* gas-phase dissociation Ir(C5Me5)(CO)2⁺ → Ir(C5Me5)(CO)⁺ + CO: ωB97M-V//ωB97X-D3(BJ) (remark: not checked against measurements) dissociation energy at 0 K 2.24 eV
* amorphous oxide of In and Zn in the atomic ratio 1:1, Zn atom (bonded to 5 O; 2.77 Å from the defect) at interstitial H (charge -1; as a hydroxyl; nearest metals In at 2.3 Å, In at 2.7 Å, Zn at 2.8 Å, In at 2.8 Å and Zn at 3.0 Å): r2SCAN (remark: not checked against measurements; a learned potential made the glass; it may ionize in a larger cell; metals trap two of the electrons, and in HSE06 such forms are almost never as stable as charge +1; includes a lasting rearrangement of the glass; without the cell's charged background, about 0.2 eV higher per unit of positive charge; with the core hole its sign may differ) initial-state Zn 1s binding-energy shift (relative to its element's mean in the defect-free film) -0.19 eV, initial-state Zn 1s binding-energy shift (relative to the same atom without the defect) 0.06 eV
* bare CoSi2(111), ending in a Si-Co-Si trilayer, C atom (bonded to 3 H and Si; one of 3 alike) of intact adsorbed SiMe3(OH), coverage 0.91 per nm²: RPBE ΔSCF on r2SCAN+rVV10 geometries (remark: its lab check passed, but had no case like this; the hole is probably overscreened in this small cell) core-level C 1s binding energy (from the Fermi level, calibrated to one measured line) 284.70 eV
* fluorinated (1̄11) surface of monoclinic ZrO₂ with 18.0 F atoms per nm², reaction Zr(NMe2)2* + F* + Ga(NMe2)3(g) → Zr(NMe2)3* + GaF(NMe2)2(g) at a top Zr atom (originally bonded to already come out onto the surface, 6.4 Å from its site, and has 6 F), in a rebuilt form of the surface, 1.33 nm² cell: r2SCAN+rVV10 (remark: not checked against measurements; includes a rearrangement of the surface; the surface has many rebuilt forms, and lower ones may exist; the surface is metastable, as it has a lower form) reaction energy of the ligand's uptake 0.90 eV